At the harmonic transition-state theory on rev-vdW-DF2 level, the carbon-depositing step CNH₂* → NH₂* + C* on the (321) face of molybdenum (remark: this method missed its lab check on barriers) shows a lg(k_fwd/s⁻¹) at 200 °C of 4.9, a lg(k_fwd/s⁻¹) at 300 °C of 6.4, a lg(k_fwd/s⁻¹) at 400 °C of 7.5 and a log10 of the reverse rate coefficient in s⁻¹ per surface site at 300 °C, for unit coverages of the reacting species of -3.8.

According to harmonic transition-state theory on rev-vdW-DF2, the reaction Ru(dmbd)(CO)3* → Ru(CH3C(CH)C(CH2)CH3)(CO)3* + H* on Ru(0001) precovered with 7.5 NH per nm² (1.59 nm² cell, dmbd: 2,3-dimethylbutadiene) (remark: this method missed its lab check on clean surfaces' barriers; may be too fast, as any rise to the separated fragments isn't counted) has a lg(k_fwd/s⁻¹) at 200 °C of 4.3, a lg(k_fwd/s⁻¹) at 300 °C of 6.0, a lg(k_fwd/s⁻¹) at 400 °C of 7.2 and a log10(reaction probability per collision from the gas) at 300 °C, site blocking by the layer ignored of 0.0.